{"compound": "gaseous W(CO)5(thf)", "system": "name: pentacarbonyl(tetrahydrofuran)tungsten", "method": "ωB97M-V//ωB97X-D3(BJ)", "remark": "not checked against measurements; far from the other functionals", "vertical IE [eV]": 7.14, "adiabatic ionization potential [eV]": 6.87}
{"compound": "gaseous SbH2(NEt2)", "system": "name: (diethylamido)dihydridoantimony", "method": "CCSD(T)//ωB97X-D3(BJ)", "remark": "not checked against measurements", "vertical IE [eV]": 8.11}
{"compound": "gaseous AlMe2(OPh)", "system": "name: dimethyl(phenoxo)aluminium", "method": "CCSD(T)//ωB97X-D3(BJ)", "remark": "not checked against measurements", "vertical IE [eV]": 8.38, "adiabatic ionization potential [eV]": 7.95, "adiabatic electron affinity [eV]": 0.29, "negative-ion vertical detachment energy [eV]": 1.23}
{"compound": "gaseous WCl4(OiPr)2", "system": "name: tetrachlorodiisopropoxotungsten", "method": "PBE0-D3(BJ)//ωB97X-D3(BJ)", "remark": "not checked against measurements", "vertical IE [eV]": 9.84, "vertical electron affinity EA_v [eV]": 2.99, "adiabatic electron affinity [eV]": 3.25, "negative-ion vertical detachment energy [eV]": 3.44}
{"compound": "gaseous V(NCO)4", "system": "name: tetrakis(isocyanato)vanadium", "method": "PBE0-D3(BJ)//ωB97X-D3(BJ)", "remark": "not checked against measurements", "vertical IE [eV]": 8.84, "adiabatic ionization potential [eV]": 8.46, "vertical electron affinity EA_v [eV]": 3.51, "adiabatic electron affinity [eV]": 4.03, "negative-ion vertical detachment energy [eV]": 4.70}
{"compound": "gaseous NbF4(OtBu)", "system": "name: (tert-butoxo)tetrafluoroniobium", "method": "ωB97M-V//ωB97X-D3(BJ)", "remark": "not checked against measurements", "vertical IE [eV]": 11.66, "adiabatic ionization potential (cation consists of loosely bound fragments) [eV]": 9.56, "vertical electron affinity EA_v [eV]": 0.54, "adiabatic electron affinity [eV]": 1.51, "negative-ion vertical detachment energy [eV]": 2.25}
{"compound": "gaseous CF3CHFCF3", "system": "name: 1,1,1,2,3,3,3-heptafluoropropane", "method": "CCSD(T)//ωB97X-D3(BJ)", "vertical IE [eV]": 13.91, "adiabatic ionization potential [eV]": 12.53}
{"compound": "gaseous Sc(vinyl)3", "system": "name: trivinylscandium", "method": "ωB97M-V//ωB97X-D3(BJ)", "remark": "not checked against measurements", "vertical IE [eV]": 9.07, "adiabatic IP (cation undergoes rearrangement) [eV]": 5.38, "adiabatic EA (anion rearranges during geometry optimization) [eV]": 0.22, "E(neutral) − E(anion) at the rearranged anion geometry [eV]": 0.81}
{"compound": "gaseous BMe3(SMe2)", "system": "name: (dimethyl sulfide)trimethylboron", "method": "ωB97M-V//ωB97X-D3(BJ)", "remark": "not checked against measurements", "vertical IE [eV]": 9.43, "adiabatic ionization potential [eV]": 8.43}
{"compound": "gaseous Nb(tBu)F4", "system": "name: (tert-butyl)tetrafluoroniobium", "method": "ωB97M-V//ωB97X-D3(BJ)", "remark": "not checked against measurements", "vertical IE [eV]": 9.98, "vertical electron affinity EA_v [eV]": 1.12, "adiabatic electron affinity [eV]": 1.73, "negative-ion vertical detachment energy [eV]": 2.20}
{"compound": "gaseous Sn(OEt)4", "system": "name: tetraethoxotin", "method": "r2SCAN-D4//ωB97X-D3(BJ)", "remark": "not checked against measurements", "vertical IE [eV]": 8.62, "adiabatic IP (cation undergoes rearrangement) [eV]": 8.13, "adiabatic electron affinity [eV]": 1.31, "negative-ion vertical detachment energy [eV]": 2.52}
{"compound": "gaseous ZrCl4(NH3)", "system": "name: amminetetrachlorozirconium", "method": "CCSD(T)//ωB97X-D3(BJ)", "remark": "not checked against measurements", "vertical IE [eV]": 11.17, "adiabatic ionization potential [eV]": 10.11, "vertical electron affinity EA_v [eV]": 0.70, "adiabatic electron affinity [eV]": 1.23, "negative-ion vertical detachment energy [eV]": 1.69}
{"compound": "gaseous Sn(GeH3)Cl3", "system": "name: trichloro(germyl)tin", "method": "CCSD(T)//ωB97X-D3(BJ)", "remark": "not checked against measurements", "vertical IE [eV]": 10.64, "adiabatic ionization potential [eV]": 9.88, "vertical electron affinity EA_v [eV]": 0.60, "adiabatic electron affinity [eV]": 1.79, "negative-ion vertical detachment energy [eV]": 3.36}
{"compound": "gaseous BMe3(OMe2)", "system": "name: (dimethyl ether)trimethylboron", "method": "r2SCAN-D4//ωB97X-D3(BJ)", "remark": "not checked against measurements", "vertical IE [eV]": 9.20, "adiabatic ionization potential [eV]": 8.05}
{"compound": "gaseous GaCl2(hfac)", "system": "name: dichloro(hexafluoroacetylacetonato)gallium", "method": "ωB97M-V//ωB97X-D3(BJ)", "remark": "not checked against measurements", "vertical IE [eV]": 10.75, "adiabatic ionization potential [eV]": 10.11, "vertical electron affinity EA_v [eV]": 2.13, "adiabatic electron affinity [eV]": 2.75, "negative-ion vertical detachment energy [eV]": 3.28}
{"compound": "gaseous Ta(NtBu)Cl", "system": "name: (tert-butylimido)chlorotantalum", "method": "CCSD(T)//ωB97X-D3(BJ)", "remark": "not checked against measurements", "vertical IE [eV]": 7.10, "adiabatic ionization potential [eV]": 6.91, "vertical electron affinity EA_v [eV]": 1.40, "adiabatic electron affinity [eV]": 1.78, "negative-ion vertical detachment energy [eV]": 2.02}
{"compound": "gaseous BCl3(py)", "system": "name: trichloro(pyridine)boron", "method": "CCSD(T)//ωB97X-D3(BJ)", "remark": "not checked against measurements", "vertical IE [eV]": 10.15, "adiabatic ionization potential [eV]": 9.57, "vertical electron affinity EA_v [eV]": 0.88, "adiabatic electron affinity [eV]": 1.34, "negative-ion vertical detachment energy [eV]": 1.55}
{"compound": "gaseous CuCp(PH3)", "system": "name: (cyclopentadienyl)(phosphine)copper", "method": "CCSD(T)//ωB97X-D3(BJ)", "remark": "not checked against measurements", "vertical IE [eV]": 7.50, "adiabatic ionization potential [eV]": 7.31}
{"compound": "gaseous Co(acac)(C2H4)", "system": "name: (acetylacetonato)(ethylene)cobalt", "method": "r2SCAN-D4//ωB97X-D3(BJ)", "remark": "not checked against measurements", "vertical IE [eV]": 7.18, "adiabatic ionization potential [eV]": 6.66, "adiabatic electron affinity [eV]": 0.37, "negative-ion vertical detachment energy [eV]": 0.55}
{"compound": "gaseous NbCl5(OMe2)", "system": "name: pentachloro(dimethyl ether)niobium", "method": "r2SCAN-D4//ωB97X-D3(BJ)", "remark": "not checked against measurements", "vertical IE [eV]": 9.77, "adiabatic ionization potential [eV]": 9.36, "vertical electron affinity EA_v [eV]": 2.25, "adiabatic electron affinity [eV]": 2.68, "negative-ion vertical detachment energy [eV]": 2.81}
{"compound": "gaseous AlCl2(hmds)", "system": "name: (bis(trimethylsilyl)amido)dichloroaluminium", "method": "ωB97M-V//ωB97X-D3(BJ)", "vertical IE [eV]": 9.10}
{"compound": "gaseous MgH(NiPr2)", "system": "name: (diisopropylamido)hydridomagnesium", "method": "ωB97M-V//ωB97X-D3(BJ)", "remark": "not checked against measurements", "vertical IE [eV]": 7.28, "adiabatic ionization potential [eV]": 7.01}
{"compound": "gaseous LaH(NMe2)2", "system": "name: bis(dimethylamido)hydridolanthanum", "method": "ωB97M-V//ωB97X-D3(BJ)", "remark": "not checked against measurements", "vertical IE [eV]": 7.61, "adiabatic ionization potential [eV]": 6.89, "vertical electron affinity EA_v [eV]": 0.17, "adiabatic electron affinity [eV]": 0.29, "negative-ion vertical detachment energy [eV]": 0.43}
{"compound": "gaseous GaMe2(iPr-amd)", "system": "name: (N,N'-diisopropylacetamidinato)dimethylgallium", "method": "r2SCAN-D4//ωB97X-D3(BJ)", "remark": "not checked against measurements", "vertical IE [eV]": 7.29, "adiabatic ionization potential [eV]": 7.01}
{"compound": "gaseous MgPh2", "system": "name: diphenylmagnesium", "method": "ωB97M-V//ωB97X-D3(BJ)", "remark": "not checked against measurements", "vertical IE [eV]": 8.63, "adiabatic ionization potential [eV]": 7.84, "adiabatic electron affinity [eV]": 0.47, "negative-ion vertical detachment energy [eV]": 1.05}
{"compound": "gaseous LaCl3(thf)", "system": "name: trichloro(tetrahydrofuran)lanthanum", "method": "r2SCAN-D4//ωB97X-D3(BJ)", "remark": "not checked against measurements; an electronic state is unsure", "vertical IE [eV]": 9.61}
{"compound": "gaseous Pd(MeCp)(allyl)", "system": "name: (allyl)(methylcyclopentadienyl)palladium", "method": "B2GP-PLYP-D3(BJ)//ωB97X-D3(BJ)", "remark": "not checked against measurements", "vertical IE [eV]": 7.00, "adiabatic ionization potential [eV]": 6.67, "adiabatic EA (anion rearranges during geometry optimization) [eV]": 0.25, "E(neutral) − E(anion) at the rearranged anion geometry [eV]": 0.81}
{"compound": "gaseous CrO2(OH)(OiPr)", "system": "name: hydroxo(isopropoxo)dioxochromium", "method": "r2SCAN-D4//ωB97X-D3(BJ)", "remark": "not checked against measurements; the double hybrid and the other functionals disagree", "vertical IE [eV]": 10.28, "vertical electron affinity EA_v [eV]": 1.26, "adiabatic electron affinity [eV]": 2.26, "negative-ion vertical detachment energy [eV]": 3.07}
{"compound": "gaseous Cu(allyl)2", "system": "name: bis(allyl)copper", "method": "CCSD(T)//ωB97X-D3(BJ)", "remark": "not checked against measurements", "vertical IE [eV]": 6.27, "adiabatic ionization potential [eV]": 5.65, "vertical electron affinity EA_v [eV]": 0.77, "adiabatic EA (anion rearranges during geometry optimization) [eV]": 1.89, "E(neutral) − E(anion) at the rearranged anion geometry [eV]": 3.06}
{"compound": "gaseous WF5(NiPr2)", "system": "name: (diisopropylamido)pentafluorotungsten", "method": "B2GP-PLYP-D3(BJ)//ωB97X-D3(BJ)", "remark": "not checked against measurements", "vertical IE [eV]": 9.87, "vertical electron affinity EA_v [eV]": 1.97, "adiabatic electron affinity [eV]": 2.41, "negative-ion vertical detachment energy [eV]": 2.75}
{"compound": "gaseous Mg(iPr)2", "system": "name: diisopropylmagnesium", "method": "B2GP-PLYP-D3(BJ)//ωB97X-D3(BJ)", "remark": "not checked against measurements", "vertical IE [eV]": 7.47, "adiabatic ionization potential [eV]": 7.03, "adiabatic electron affinity [eV]": 0.23, "negative-ion vertical detachment energy [eV]": 0.67}
{"compound": "gaseous LaCl2(NHtBu)", "system": "name: (tert-butylamido)dichlorolanthanum", "method": "r2SCAN-D4//ωB97X-D3(BJ)", "remark": "not checked against measurements", "vertical IE [eV]": 8.33, "adiabatic IP (cation undergoes rearrangement) [eV]": 7.60, "vertical electron affinity EA_v [eV]": 0.95, "adiabatic electron affinity [eV]": 1.03, "negative-ion vertical detachment energy [eV]": 1.11}